{"compound": "Mg6Bi3As", "space_group": "R-3", "method": "hybrid DFT (HSE06)", "calculated E_gap [eV]": 0.8}
{"compound": "NiSi2S5", "space_group": "P21", "method": "r²SCAN+rVV10", "calculated E_gap [eV]": 0.8}
{"compound": "LiBe4In4Al5Si6N20", "space_group": "Pc", "method": "hybrid DFT (HSE06)", "calculated E_gap [eV]": 4.5}
{"compound": "Sr2RhO5", "space_group": "P2_12_12_1", "method": "hybrid DFT (HSE06)", "calculated E_gap [eV]": 1.3}
{"compound": "Cs4SnGe6Si2", "space_group": "Cm", "method": "r²SCANh", "calculated E_gap [eV]": 2.4}
{"compound": "LiBaCl3", "space_group": "Pnma", "method": "r²SCAN0", "calculated E_gap [eV]": 8.2}
{"compound": "Li2Mn2GaTe5", "space_group": "C2", "method": "DFT (r2SCAN)", "calculated E_gap [eV]": 0.0}
{"compound": "Zn3SnO5", "space_group": "Pmn2_1", "method": "r²SCAN+rVV10", "calculated E_gap [eV]": 1.3}
{"compound": "AlMo4N5", "space_group": "Cm", "method": "DFT (r2SCAN)", "calculated E_gap [eV]": 0.0}
{"compound": "InGaV2O6", "space_group": "Ibca", "method": "r²SCAN+U", "calculated E_gap [eV]": 1.5}
{"compound": "CaAs", "space_group": "P-62m", "method": "hybrid DFT (HSE06)", "calculated E_gap [eV]": 0.4}
{"compound": "MgAl2Se4", "space_group": "Pnma", "method": "DFT (r2SCAN)", "calculated E_gap [eV]": 2.7}
{"compound": "Li2IrTeSe5", "space_group": "P-1", "method": "hybrid DFT (HSE06)", "calculated E_gap [eV]": 0.0}
{"compound": "SmPtGeBr7", "space_group": "Cmc2_1", "method": "r²SCAN+rVV10", "remark": "4f levels left out", "calculated E_gap [eV]": 1.5}
{"compound": "Ca2Mg3CdNiS7", "space_group": "R3m", "method": "DFT (r2SCAN)", "calculated E_gap [eV]": 1.3}
{"compound": "TlSbO3", "space_group": "P-31c", "method": "hybrid DFT (HSE06)", "calculated E_gap [eV]": 3.2}
{"compound": "TiWO4", "space_group": "P2_1/c", "method": "DFT (r2SCAN)", "calculated E_gap [eV]": 0.0}
{"compound": "LaPaB8", "space_group": "P4_2/mnm", "method": "DFT (PBEsol)", "calculated E_gap [eV]": 0.0}
{"compound": "Cu2FeAlS4", "space_group": "I-42m", "method": "hybrid DFT (HSE06)", "calculated E_gap [eV]": 1.4}
{"compound": "Ti2NbV", "space_group": "Imm2", "method": "DFT (r2SCAN)", "calculated E_gap [eV]": 0.0}
{"compound": "GaGeF7", "space_group": "Pnna", "method": "r²SCAN+rVV10", "calculated E_gap [eV]": 5.6}
{"compound": "Be4AlHC2O", "space_group": "P6_3mc", "method": "DFT (r2SCAN)", "calculated E_gap [eV]": 1.9}
{"compound": "PdAgGa2", "space_group": "Amm2", "method": "DFT (r2SCAN)", "calculated E_gap [eV]": 0.0}
{"compound": "NdZr3Ta2", "space_group": "P-3m1", "method": "DFT (r2SCAN)", "remark": "4f levels left out", "calculated E_gap [eV]": 0.0}